Calculated properties

With r2SCAN+rVV10, we obtain for tetrakis(dimethylamido)titanium adsorbed on a full inhibitor layer of (dimethylamino)trimethylsilane (bound by SiMe3(NMe2) → SiC5H14N* + ½ H2; 1.9 per nm²) on bare Ru(0001) surface (slab cell with a surface area of 1.57 nm²) (remark: not checked against measurements) a ΔE_ads for the molecularly adsorbed state (negative = stable) of -0.69 eV.
With HSE06 ΔSCF on r2SCAN geometries, we obtain for Al on Si's site in beta-Si3N4 (P63/m) (charge -1, atom: N with 2 Si at 1.69 Å and 1 Al at 1.83 Å, 1.8 Å from the defect) (remark: such values missed their lab check) a N 1s binding energy shift with respect to the corresponding site in the pristine bulk of -1.39 eV and a N 1s BE shift referenced to the mean over N sites in the pristine host of -1.29 eV.
Calculations on ZrO2 (polar orthorhombic, No. 29) doped with In and Ta on 3.12% and 3.12% of the cation sites respectively (no applied stress, random alloy modelled by one Zr30InTaO64 SQS, single-domain, axis convention: 1 the longest axis, 3 parallel to P on the fluorite-referenced branch) with DFT (r2SCAN) (remark: not checked against measurements) yield a piezoelectric tensor component e33 of -1.52 C/m², a piezoelectric tensor component e31 of -2.17 C/m², a piezoelectric tensor component e32 of -1.91 C/m², a piezoelectric tensor component e15 of -0.33 C/m² and a piezoelectric tensor component e24 of 0.72 C/m².
Calculations on dissolved Li in ZrN (Fm-3m) (rich limits set by the pure elements or spontaneous vacancies, ignoring other compounds) with DFT (r2SCAN) (remark: not checked against measurements) yield an equilibrium Ea for interstitial diffusion from the ground-state site, Zr-rich of 4.90 eV and an equilibrium Ea for interstitial diffusion from the ground-state site, N-rich of 7.12 eV.
Calculations on YAu2Si2 (I4/mmm) ((111) top surface, current along [1-10], single crystal with fully diffuse surfaces) with r2SCAN + a Boltzmann size-effect model (remark: not checked against measurements; its bulk resistivity comes from a calculation that missed its lab check) yield a ρ_film (5 nm, 295 K) of 35.9 μΩ·cm, a ρ_film (10 nm, 295 K) of 27.4 μΩ·cm and a ρ_film (20 nm, 295 K) of 22.8 μΩ·cm.
Calculations on the gas-phase dissociation ZnMe(OCH2CF3)⁻ → Zn(OCH2CF3)⁻ + CH3 with ωB97M-V//ωB97X-D3(BJ) (remark: not checked against measurements) yield a D(0 K) of 1.31 eV.
With transition-state theory on r2SCAN+rVV10, we obtain for one CH4 molecule in Si42C10O64 model of amorphous silicon oxycarbide containing 9 at.% carbon and no hydrogen (in the ring of 7 Si and 7 O forming one cell's limiting constriction, whose centre lies 2.31 Å from the nearest atom of the undistorted network, shortest contact 2.12 Å for H···O) (remark: not checked against measurements; the glass is a bond-switching model; uncertain by an order of magnitude or more; a real film may be far more permeable) a log₁₀[P/(mol m⁻¹ s⁻¹ Pa⁻¹)] (that cell, dilute gas, 200 °C) of -31.6, a log₁₀[P/(mol m⁻¹ s⁻¹ Pa⁻¹)] (that cell, dilute gas, 400 °C) of -26.7 and a log₁₀[P/(mol m⁻¹ s⁻¹ Pa⁻¹)] (that cell, dilute gas, 900 °C) of -21.8.
Calculations on the Pd–Tl pair (neutral atoms, isolated) (lowest electronic state found, unrestricted calculation) with scalar-relativistic PBE0 (remark: unlike r2SCAN's) yield a number of excess majority-spin electrons at a distance of 0.5 Å of 3.